Computed values

| Compound | Symmetry | System | Functional | Lowest zone-center optical phonon frequency (negative if imaginary) [cm⁻¹] |
|---|---|---|---|---|
| Ga2PAs | C2, monoclinic | - | PET-MAD-S 1.6 (machine-learned potential) | 79.65 |
| CoCuAl | P3m1 | - | PET-OMat-S (machine-learned potential) | 111.8 |
| Cu2InGaO4 | P2/m | - | DFT-LDA | 40.47 |
| h-BN-type MgO | - | -2.4% equibiaxial strain in (11-20) | rigid-ion Morse (force field) | 250.6 |
| Li2GaAlGe2 | R3m, rhombohedral | sheared by +5.4% between the [11-20] and [0001] axes | GGA-PBE | 59.36 |
| TaV2N3 | I4/mmm, tetragonal | - | PET-OMat-S (machine-learned potential) | -41.34 |
| ZrSiC2 | P-6m2 | - | DFT-LDA | -382.0 |
| InBPAs | R3m, rhombohedral | - | PBE+D3(BJ) | 70.20 |
| Ge | - | free-standing 2D crystal | GGA-PBEsol | -132.6 |
| TiPtSi | Pnma | -4.5% biaxial strain in the (001) plane | GGA-PBEsol | 90.23 |
| Sr2HfRuO6 | C2/m | - | MACE-MPA-0 (machine-learned potential) | 55.53 |
| HfAu2 | I4/mmm, tetragonal | - | GGA-PBEsol | 100.2 |